First-principles data

Q: What does r2SCAN+rVV10 give for pseudomorphic Mo on Pd(111) (1 monolayer) (remark: the slab's magnetism may be an artefact)?
A: The work function is 5.49 eV, the shortest distance from the first layer to substrate Pd is 2.68 Å, the Bader charge per atom of the first layer is 0.29 e, the magnitude of the top layer's Hirshfeld spin moment per atom is 0.02 μB and the top layer's d-band centre relative to the Fermi level is -0.21 eV.